First-principles data

r²SCAN ΔSCF on r²SCAN+rVV10 geometries gives a surface Hf atom (bonded to 6 O, and to O of the adsorbate; 1.9 Å below the adsorbate-free surface's top heavy atom; one of 2 alike) beside the adsorbed product of the step Cr(CO)6 → Cr(CO)5* + CO on hydroxylated (-111) face of monoclinic-phase HfO2 bearing 2.3 terminal and 2.3 bridging OH groups per square nanometer (coverage 0.76 per nm²) (remark: its lab check passed, but had no case like this; the product may have lower forms; less sure, as electrons probably drifted into a level that the hole pulls down; less sure for a transition metal in a compound) a Hf 4f7/2 BE shift from the substrate signal of 0.16 eV and a Hf 4f7/2 core-level shift from the substrate line (final-state part only) of 0.03 eV.
r²SCAN ΔSCF on r²SCAN+rVV10 geometries predicts that a Hf atom (bonded to 4 O, and to Mo of the surface) of intact adsorbed Hf(OEt)4 on bare Mo(110) (coverage 0.65 per nm²) (remark: not checked against measurements; less sure for a transition metal in a compound) has a core-level Hf 4f7/2 binding-energy shift (relative to Hf bonded to 4 O in gaseous Hf(OEt)4, after adding the adsorbate-free surface's work function) of -1.54 eV, an initial-state part of the Hf 4f7/2 shift (relative to Hf bonded to 4 O in gaseous Hf(OEt)4, after adding the adsorbate-free surface's work function) of 1.39 eV and a final-state (screening) part of the Hf 4f7/2 shift (relative to Hf bonded to 4 O in gaseous Hf(OEt)4, after adding the adsorbate-free surface's work function) of -2.93 eV.
PBEsol ΔSCF on r²SCAN+rVV10 geometries gives a Hf atom (in Cl3Hf; bonded to 3 Cl, and to 2 O and W of the surface) of the adsorbed product of the step HfCl4 → HfCl3* + Cl* on W(110), with half a layer of O in threefold hollows (2×1) (coverage 0.88 per nm²) (remark: not checked against measurements; the product may have lower forms; less sure for a transition metal in a compound) a XPS chemical shift of Hf 4f7/2 vs. Hf bonded to 4 Cl in HfCl4(g) (adsorbate-free surface work function added) of -2.66 eV.
PBEsol ΔSCF on r²SCAN+rVV10 geometries gives a Hf atom (in C6H18HfN3; bonded to 3 N, and to 2 O of the surface) of the adsorbed product of the step O-H* + Hf(NMe2)4 → O-Hf(NMe2)3* + HNMe2 on hydroxylated wurtzite ZnO(10-10) with 3.0 terminal OH, 3.0 bridging OH and 3.0 H2O per nm² (coverage 0.75 per nm²) (remark: not checked against measurements; the product may have lower forms; less sure for a transition metal in a compound) a Hf 4f7/2 chemical shift ΔEB relative to Hf with 4 N nearest neighbours in Hf(NMe2)4 vapour of -0.35 eV.